DFT results

| Crystal | Space group | System | Functional | Remark | Result |
|---|---|---|---|---|---|
| iridium monosilicide | #62 | antimony dopant on an iridium site (SbIr) | RPBE on r2SCAN geometries | not checked against measurements | defect formation energy of dissolved Sb, chemical potentials fixed by bulk Sb and bulk Ir 2.92 eV |
| a-HfO2 and a-SiO2 between two TiN(001) electrodes (+1.7 O/nm²) | - | Si atom (bonded to 3 O at 1.66 to 1.69 Å and 1 Ti at 2.87 Å; 1.1 Å from the defect's centre; 3.0 Å into the amorphous SiO2 from the electrode's outer plane) at an O vacancy (2.0 Å into the amorphous SiO2 from the electrode's outer plane) in a stack | LAK ΔSCF on r2SCAN geometries | atoms' shifts narrowly missed their lab check; one small model of the interface; the stack has a lower, rebuilt form; the shift's zero is unsure by a few tenths of an eV; the frozen core made Si's shifts 12% too large in test molecules | Si 2p core-level shift (CLS) referenced to the average binding energy 3 to 5.5 Å from the metal in amorphous SiO2 with the defect absent -2.29 eV |
| interstitial Ni in amorphous GeO2 | - | charge +1, Fermi level at mid-gap, mean over cells' lowest sites | r²SCAN | not checked against measurements; a learned potential made the glass | heat of solution relative to bulk Ni 0.50 eV; solution energy relative to a free nickel atom -4.09 eV |
| shorted PbZr0.5Ti0.5O3-based FeCAP (P4mm phase, (001) orientation) with Au(001) electrodes | - | 16 cation planes thick, ending in (Zr,Ti)O2 below and PbO above, ordered alloy, fcc Au strained to fit the film, abrupt single-domain model, polarized away from the top interface, at the interface that the polarization points toward | r2SCAN+rVV10 | not checked against measurements | 2D density of Zr(film)···Au(electrode) close contacts 12.6 per nm²; min. contact length (film Zr to electrode Au) 3.05 Å; mean interfacial bond length between film Zr and electrode Au 3.10 Å; 2D density of Ti(film)···Au(electrode) close contacts 12.6 per nm²; min. contact length (film Ti to electrode Au) 3.11 Å; mean interfacial bond length between film Ti and electrode Au 3.17 Å |
| the reaction Rh(cod)(Cp)* → Rh(Cp)* + cod* on Rh(111) precovered with 1.3 (Cp) per nm² | - | 1.57 nm² cell, cod: 1,5-cyclooctadiene | harmonic transition-state theory on RPBE//rev-vdW-DF2 | DFT didn't follow the whole path; may be too fast, as any rise to the separated fragments isn't counted; the reactant is unbound in this method, so this means little | decadic logarithm of the forward rate coefficient in s⁻¹ at 200 °C -6.4; decadic logarithm of the forward rate coefficient in s⁻¹ at 300 °C -2.9; decadic logarithm of the forward rate coefficient in s⁻¹ at 400 °C -0.4 |
| Nb_2/F-TiN(111) (full F layer on the next N sites) | - | lowest form found, including any reaction with the surface | RPBE | the same calculation in r2SCAN+rVV10 missed its lab check; it reacts with the surface, and a lower structure may well be missing; an idealized termination | E_b = [n E_adatom/slab − E_cluster/slab − (n − 1) E_slab]/n 1.26 eV; E_form per atom (vs. bulk metal) 2.56 eV; average binding energy per atom of the supported cluster, free-atom reference (positive = bound) 3.83 eV |
| hexagonal lanthanum(III) oxide | - | carbon dopant on an oxygen site (CO), net spin 1 μB at charge +3 and 2 μB at charge +2, in a metastable form at charge +3 | HISS | one charge is never the lowest (negative U); the host also self-traps holes; such values missed their lab check | vertical transition energy for radiative hole capture, initial charge state +2 1.12 eV; E_abs for hole photoemission to the valence band from q = +3 (vertical) 3.71 eV |
| H_i defect in amorphous In-Sn-Zn oxide, cation ratio In:Sn:Zn = 4:1:1 | - | - | r2SCAN + transition-state theory | a learned potential made the glass; the activation energy is too high, to judge by measurements on In-Ga-Zn oxides | standard deviation across samples of the Arrhenius activation energy of defect diffusion, charge state +1, 100 to 400 °C 0.15 eV |
| InGaAs2 | - | indium recoil atom, CuAu-ordered zinc blende structure, bonded to 4 As, 144-atom cell at 0 K, kicked about 3° off [100], 56° from pointing at a bonded neighbour, on a line that passes 1.9 Å from the As atom 4.5 Å ahead | r2SCAN molecular dynamics | - | peak displacement of the struck atom (6.91 eV recoil) 2.77 Å; peak displacement of the struck atom (8.29 eV recoil) 3.14 Å; peak displacement of the struck atom (9.95 eV recoil) 3.44 Å; peak displacement of the struck atom (11.9 eV recoil) 3.69 Å; peak displacement of the struck atom (14.3 eV recoil) 3.90 Å; peak displacement of the struck atom (17.2 eV recoil) 4.08 Å |
| osmium | #194 | self-supporting film (orientation (0001), thickness 0.65 nm), 3 atomic layers, with 7.7 Cl atoms/nm² adsorbed in an ordered layer on the top face, 300 K, current along [1-100] | r²SCAN | not checked against measurements; the adsorbed atoms are so close that they probably repel and overlap | ballistic-limit G/W (chemical potential shift Δμ = -0.2 eV) 10.6 G₀/nm; ballistic-limit G/W (chemical potential shift Δμ = -0.1 eV) 10.2 G₀/nm; ballistic-limit G/W (chemical potential shift Δμ = +0.1 eV) 9.95 G₀/nm; ballistic-limit G/W (chemical potential shift Δμ = +0.2 eV) 10.0 G₀/nm |
| 4H-silicon carbide | - | carbon–carbon complex (CSi–CSi), in its lowest form at each charge | HSE06 | not checked against measurements | Fermi level above E_V at which the stable charge state changes between +2 and +1, for a hydrostatic volume change of +1.5% 0.185 eV; thermodynamic transition level ε(+2/+1) relative to the valence band maximum under +2% biaxial strain in the (001) plane 0.172 eV; (+2/+1) charge transition level above the VBM at -1% strain under uniaxial stress along [100], most favorable defect orientation 0.097 eV; (+2/+1) charge transition level above the VBM at +1% strain under uniaxial stress along [100], most favorable defect orientation 0.157 eV |
| one-electron reduction of aqueous [Cu(C3H6NO2)(H2O)4]⁺ to neutral [Cu(C3H6NO2)(H2O)] with release of 3 H2O | - | ligand, in any protonation state: β-alaninate | r2SCAN-D4/SMD//B3LYP-D4 with no outer waters and a literature proton hydration energy | the same calculation in ωB97M-V/SMD missed its lab check; the method's mean absolute error on like measurements is 0.26 V | E° vs SHE -0.13 V |
| amorphous indium-gallium oxide (1:5 In:Ga) | - | Ga atom (with a share of the trapped electrons; neighbours O at 1.94, 1.98, 2.04 and 2.10 Å; nearest metal Ga at 2.55 Å; 1.72 Å from the defect) at an O vacancy (charge 0; the missing O was bonded to 3 Ga; nearest metals Ga at 1.4 Å, Ga at 1.7 Å, Ga at 2.8 Å, Ga at 3.1 Å and Ga at 3.3 Å) | HSE06 ΔSCF on r2SCAN geometries | not checked against measurements; a learned potential made the glass; includes a lasting rearrangement of the glass | E_B(Ga 2p) − ⟨E_B(Ga 2p, defect-free film)⟩ -0.32 eV |
| clean Si(001)-2×1, with its top two layers of Ge | - | band of the As-H stretch of AsH2 bonded to Ge (2 modes per cell) at the reacting site after the step AsH3(g) → AsH2* + H* (at the two atoms of one dimer (bare Ge and bare Ge)), 2.4 nm² cell | r2SCAN+rVV10 | the product may have lower forms | min. harmonic freq. in the band 2118 cm⁻¹; harmonic wavenumber of the highest mode in the band 2146 cm⁻¹ |
| substitutional Rh atom in the top layer of Ru(10-10) | - | - | rev-vdW-DF2 | - | perpendicular height of rhodium measured from the outermost atoms of the clean surface 0.02 Å; off-site relaxation distance of rhodium 0.02 Å; shortest Rh–Ru distance 2.64 Å; Bader charge on Rh -0.22 e; max. host atom displacement 0.02 Å |
| diamond(111), with one H on each top C atom | - | band of the C-H stretch of CH bonded to three C (the lower in wavenumber of 2 such; one mode per cell) at the reacting site after the step C-H* + Hf(NMe2)4 → C-Hf(NMe2)3* + HNMe2, 0.9 nm² cell | r2SCAN+rVV10 | the product may have lower forms | mean bond length ⟨r⟩ of the stretching bonds 1.112 Å; Cartesian harmonic force constant k coupling the two atoms along their bond 24.5 eV/Å² |
| pristine molybdenum (110) substrate | - | surface Mo atom (bonded to 10 Mo, and to 2 O of the adsorbate; 0.1 Å above the adsorbate-free surface's top heavy atom) beside reacted SO2 (split into 2 × O (on Mo) and S (on Mo)), coverage 0.89 per nm² | PBEsol ΔSCF on r2SCAN+rVV10 geometries | other products may be lower | E_B(Mo 3d5/2) (E_F = 0, calibrated to one experimental line) 228.12 eV; binding energy offset of the molybdenum 3d5/2 photoemission peak from the substrate's own peak 0.22 eV |
| interstitial W in amorphous GeSe | - | Fermi level at mid-gap | r²SCAN | not checked against measurements; a learned potential made the glass; no lower charge was tried | ground-state charge state 0.00 e |
| Si on C's site near the interface of SiO2 on the polar faces of 4H-SiC (model 3) | - | 0.5 Å into the 4H-SiC from interface 2, the C face, (000-1), of 4H-SiC against SiO2, at a site bonded to 4 Si | HISS | one site in one model; shallow levels aren't counted; includes a wider rearrangement of the stack | stable charge state in the p-type limit (E_F at the top of the 4H-SiC valence band) 2 e; thermodynamically stable charge state with the Fermi level at the 4H-SiC CBM 0.00 e |
| pristine (111) facet of Al | - | ordered monolayer of the thiol C12H26S (R-SH → RS* + ½ H2, R = dodecyl) | optB88-vdW on rev-vdW-DF2 geometries | not checked against measurements; a thicker slab binds a little more weakly; a small difference, which magnifies errors | incremental reaction energy per added molecule (3.63 → 4.15 nm⁻², negative if exothermic) -2.7 eV; incremental reaction energy per added molecule (4.15 → 4.84 nm⁻², negative if exothermic) -2.1 eV |
| Pca2_1 HfO2 (100) slab in vacuum (6 cation layers) | - | polar axis c, 1×2 cell, bare, doped with 2 Sc for Hf and 1 O vacancy per 51 Å² cell, dopants in the second cation layer | r2SCAN+rVV10 | not checked against measurements | mean doping-induced bond-vector change in cation layer 1 from the dopant-side face 0.43 Å; mean doping-induced bond-vector change in cation layer 2 from the dopant-side face 0.36 Å; mean doping-induced bond-vector change in cation layer 3 from the dopant-side face 0.08 Å; mean doping-induced bond-vector change in cation layer 4 from the dopant-side face 0.02 Å; mean doping-induced bond-vector change in cation layer 5 from the dopant-side face 0.01 Å; mean doping-induced bond-vector change in cation layer 6 from the dopant-side face 0.01 Å |
| cubic yttrium(III) oxide | - | vacancy–vacancy complex (VO–VY), charge 0, spin 1/2, on the Y site with 6 O at a mean 2.28 Å, about C1 symmetry, nucleus: Y with 6 O at 2.21 to 2.36 Å, 2.34 Å from the atom with the most spin | PBEsol on HSE06 geometries | this charge is never the stable one | Voronoi spin population of the atom -0.008 electrons |
| amorphous multicomponent oxide with In, Ga and Zn cations in a mole ratio of 5:1:6 | - | O atom (bonded to 2 In and 2 Zn at 2.00 to 2.50 Å), defect-free, quenched sample 6 | HSE06 on r2SCAN geometries | such values missed their lab check; a learned potential made the glass | oxygen-17 quadrupolar coupling C_Q 2.40 MHz |
| CaF2(111) | - | reaction CaBr* + F* + SiBr4(g) → CaBr2* + SiFBr3(g) at a top Ca atom (originally bonded to 7 F), 1.52 nm² cell | r2SCAN+rVV10 | not checked against measurements; a state may be metastable | reaction energy of the ligand uptake step -0.68 eV |
| amorphous gallium-zinc oxide (1:5 Ga:Zn) | - | H atom (of a hydroxyl; nearest O at 0.975 and 2.20 Å; its O has Zn at 1.94 Å (which has 4 O), Zn at 2.02 Å (4 O), Zn at 2.12 Å (4 O)) at an O vacancy holding two H (charge +2; as one H on metal and a hydroxyl; the missing O was bonded to 1 Ga and 3 Zn; nearest metals Ga at 1.7 Å, Zn at 2.1 Å, Zn at 2.1 Å, Zn at 2.3 Å and Zn at 3.4 Å) | LAK on r2SCAN geometries | such values missed their lab check, which had only other elements; a learned potential made the glass | quadrupolar coupling C_Q(²H) 0.268 MHz; asymmetry η_Q of the quadrupole coupling tensor 0.04 |
| polar Pca2₁ HfO2 with cation-site fractions of 6.25% Y and 3.12% W | - | stress-free, one quasi-random Hf29Y2WO64 cell | GGA-PBEsol | - | mean static dielectric constant at fixed strain 23.2; clamped static relative permittivity along a (long axis) 20.6; static dielectric constant along b at fixed strain 25.8; polar-axis (c) static dielectric constant, strain-clamped 23.1 |
| clean CoSi2(111) surface with Si–Co–Si trilayer termination | - | C atom (bonded to H, 2 C and Ni; one of 6 alike) of intact adsorbed NiCp2, coverage 0.91 per nm² | r2SCAN on r2SCAN+rVV10 geometries | partly dissociated, with a bond stretched by over 18% | Bader atomic charge q(C) in the electronic ground state -0.10 e; C Bader charge (core-hole state, incl. hole charge) -1.26 e; increase in the adsorbate's Bader electron population with the core hole (an overestimate of the charge transfer) 0.73; range of initial-state C 1s core-level shifts among like atoms (max − min) 0.33 eV |
| Al(Me-amd)Cl adsorbed on Al/Cu-terminated η2-CuAl(001) (axes b < c < a) | - | Me-amd: N,N'-dimethylacetamidinate | rev-vdW-DF2 | - | intramolecular Al–C bond length of the adsorbed species 2.51 Å; C–C bond length in the adsorbate 1.52 Å; intramolecular Al–Cl bond length of the adsorbed species 2.14 Å |
| amorphous indium-gallium oxide (1:2 In:Ga) | - | O atom (bonded to 2 In and 2 Ga; 3.99 Å from the defect) at interstitial H (charge -1; as a hydroxyl; nearest metals Ga at 2.3 Å, Ga at 2.5 Å, Ga at 2.5 Å, Ga at 2.6 Å and In at 3.0 Å) | r²SCAN | such values missed their lab check; a learned potential made the glass; metals trap two of the electrons, and in HSE06 such forms are almost never as stable as charge +1; includes a lasting rearrangement of the glass; the sign means little, as η is near 1 | oxygen-17 quadrupolar coupling C_Q -1.27 MHz; asymmetry η_Q of the quadrupole coupling tensor 0.95 |
| (101) surface of α-cristobalite SiO2 with 4.9 Q³ silanols/nm² | - | band of the bend of OH bonded to Hf (mixed with the torsion of OH bonded to Si; one mode per cell) at the reacting site after the step O-HfCl2(OH)* + H2O → O-HfCl(OH)2* + HCl (earlier: HfCl4 binds at O-H and loses Cl as HCl, then H2O replaces the grafted group's Cl with OH, releasing HCl), 1.6 nm² cell | rev-vdW-DF2 | not checked against measurements; the product may have lower forms; less sure, as it couples to atoms that were held | infrared intensity per cell for polarization perpendicular to the surface 6.0 km/mol |
| the transition state of the gas-phase ligand exchange SiH3N(CH3)2 + SiH(CH3)3 → SiH4 + Si(CH3)3(N(CH3)2) | - | singlet path | ωB97X-D3(BJ) | - | breaking silicon–nitrogen bond distance 1.83 Å; bond order (Mayer) of the Si–N bond undergoing cleavage 0.78; breaking silicon–hydrogen bond distance 1.65 Å; bond order (Mayer) of the Si–H bond undergoing cleavage 0.57; Si-H distance (forming bond) 1.84 Å; MBO of the forming Si–H bond 0.33 |
| N_O with added H near the a-HfO2/a-In2O3 interface | - | 5.5 Å into the amorphous In2O3 from interface 1 | HSE06 | one site in one model; a metastable level; the glass itself may hold the carrier; the passivant doesn't stay bonded at the defect; its depth differs with its charge; this method missed its lab check | E(+1/0) − E_V, with E_V of amorphous In2O3 1.32 eV |